First-principles data

According to LDA, TaNiTe5 (Cmcm, orthorhombic) (remark: doubtful) has a near-Fermi-level density of states (DOS, window half-width ≈ 0.4 eV) of 0.340 states/eV per atom.
According to BEEF-vdW, Sc4CSeS2 (Imma, orthorhombic) (Imma ordered phase, 46% dissimilar pairs) has a near-Fermi-level density of states (DOS, window half-width ≈ 0.4 eV) of 0.350 states/eV per atom.
At the vdW-DF-cx level, ScNbMnFe (F-43m, cubic) shows a near-Fermi-level density of states (DOS, window half-width ≈ 0.4 eV) of 1.010 states/eV per atom, a spin polarization ratio near the Fermi energy of -19.36 % and a largest local spin magnetic moment μ_spin of 0.303 μ_B.
According to PBEsol, Nb2Fe3Co (P63/mmc) (at 12 GPa) has a near-Fermi-level density of states (DOS, window half-width ≈ 0.4 eV) of 1.268 states/eV per atom, a spin polarization ratio near the Fermi energy of 8.40 %, a largest local spin magnetic moment μ_spin of 0.780 μ_B, a MCA energy (positive for easy-axis anisotropy) of 0.019 meV atom⁻¹, a MAE density (easy axis if positive) of 0.263 MJ/m³ and an orbital moment of the most magnetic element of 0.017 μ_B.
At the r2SCAN level, Ba2Mg6Si2Ge (Ima2, orthorhombic) shows a near-Fermi-level density of states (DOS, window half-width ≈ 0.4 eV) of 0.359 states/eV per atom and an energy relative to the Amm2 ordering of 0.026 meV atom⁻¹.
At the LDA level, Ni2CoAuSe8 (C2/m) shows a near-Fermi-level density of states (DOS, window half-width ≈ 0.4 eV) of 0.528 states/eV per atom.
According to rev-vdW-DF2, ZrPt4S7Se3 (P3m1) (+1.6% biaxial strain in the (0001) plane) has a near-Fermi-level density of states (DOS, window half-width ≈ 0.4 eV) of 0.175 states/eV per atom, a strain energy per atom of 5.859 meV atom⁻¹ and a direction-averaged in-plane stress σip (positive for tension) of 3.009 GPa.
According to r2SCAN, Ba2Nb5O9 (P4/mmm, tetragonal) (ε_biax = +2.25% in the (100) plane, all other strains zero) has a near-Fermi-level density of states (DOS, window half-width ≈ 0.4 eV) of 0.181 states/eV per atom, a strain energy per atom of 18.12 meV atom⁻¹ and a direction-averaged in-plane stress σip (positive for tension) of 9.042 GPa.
At the r2SCAN level, MnGaGe (P4/nmm, tetragonal) (alternating spin-up and spin-down (001) planes) shows a near-Fermi-level density of states (DOS, window half-width ≈ 0.4 eV) of 0.468 states/eV per atom, a largest local spin magnetic moment μ_spin of 3.212 μ_B and a ΔE vs. FM start of 1.68 meV per Mn atom. When MnGaGe (Cu2Sb type, P4/nmm) is measured, the ordered moment is 1.66 μB (for Mn, M(I) site).
At the MS-PBEl level, CuAg3Si2Se6 (P1, triclinic) shows a near-Fermi-level density of states (DOS, window half-width ≈ 0.4 eV) of 0.117 states/eV per atom.
At the HSE06 level, Co4SiGe (Pmc2_1, orthorhombic) (in the Ru4SiGe lattice) shows a near-Fermi-level density of states (DOS, window half-width ≈ 0.4 eV) of 0.224 states/eV per atom, a spin polarization ratio near the Fermi energy of 11.07 % and a largest local spin magnetic moment μ_spin of 1.966 μ_B.
According to r2SCAN, LuScTe2 (P-3m1, trigonal) (in the LuScSe2 lattice) has a near-Fermi-level density of states (DOS, window half-width ≈ 0.4 eV) of 0.378 states/eV per atom.
According to LDA, ZrMo3V2N6 (P3m1, trigonal) has a near-Fermi-level density of states (DOS, window half-width ≈ 0.4 eV) of 0.452 states/eV per atom.
At the OFR2 level, HfZr3Ti3Al (P3m1, trigonal) shows a near-Fermi-level density of states (DOS, window half-width ≈ 0.4 eV) of 1.042 states/eV per atom.
At the LDA level, Ir2NiCuAl2 (P4mm, tetragonal) (-3.6% strain applied along the [110] axis) shows a near-Fermi-level density of states (DOS, window half-width ≈ 0.4 eV) of 0.558 states/eV per atom.
At the PBEsol level, NiAs-type IrSn (P63/mmc) shows a near-Fermi-level density of states (DOS, window half-width ≈ 0.4 eV) of 0.449 states/eV per atom.
At the PBEsol level, Hf9Cd3CN2 (P-3m1, trigonal) shows a near-Fermi-level density of states (DOS, window half-width ≈ 0.4 eV) of 0.506 states/eV per atom.
According to LDA, Hf9Pd11 (I4/m, tetragonal) (at 4 GPa) has a near-Fermi-level density of states (DOS, window half-width ≈ 0.4 eV) of 0.741 states/eV per atom.
According to PBEsol+SOC, Ir12Co2Ni (I4/m, tetragonal) (-0.8% (001) biaxial strain) has a near-Fermi-level density of states (DOS, window half-width ≈ 0.4 eV) of 1.117 states/eV per atom, a largest local spin magnetic moment μ_spin of 1.077 μ_B and a largest single-atom μ_orb (magnitude) of 0.042 μ_B.
According to PBEsol, W2Mo2P5As3 (Cm, monoclinic) (at 6 GPa) has a near-Fermi-level density of states (DOS, window half-width ≈ 0.4 eV) of 0.207 states/eV per atom.
According to r²SCAN-L, Ir3RuO8 (Immm, orthorhombic) (+1% strain applied along the [100] axis) has a near-Fermi-level density of states (DOS, window half-width ≈ 0.4 eV) of 0.484 states/eV per atom.
According to PBEsol, Ti2SiMoC4 (P3m1, trigonal) has a near-Fermi-level density of states (DOS, window half-width ≈ 0.4 eV) of 0.389 states/eV per atom.
At the GFN1-xTB (tight binding) level, AlB7P6As2 (P3m1, trigonal) shows a near-Fermi-level density of states (DOS, window half-width ≈ 0.4 eV) of 0.128 states/eV per atom.
According to PBEsol, TaRu3O8 (R-3) has a near-Fermi-level density of states (DOS, window half-width ≈ 0.4 eV) of 0.685 states/eV per atom.